First-principles data

[PBEsol] zinc diffusing along a symmetric Σ3 (111)[1-10] tilt grain boundary in BCC molybdenum (remark: the same calculation in r2SCAN missed its lab check): substitutional zinc energy relative to the most stable zinc state there = 0.00 eV, energy of the Zn–vacancy complex on Mo sites above the most stable Zn configuration there = 0.66 eV, ΔE_int for Zn (interstitial or interstitialcy, relative to the most stable Zn state there) = 0.31 eV
[PBEsol] Zn diffusion along the Σ5 (210)[001] symmetric tilt grain boundary in fcc Ir (remark: the same calculation in r2SCAN missed its lab check): substitutional zinc energy relative to the most stable zinc state there = 0.00 eV, energy of the Zn–vacancy complex on Ir sites above the most stable Zn configuration there = 1.11 eV, ΔE_int for Zn (interstitial or interstitialcy, relative to the most stable Zn state there) = 0.73 eV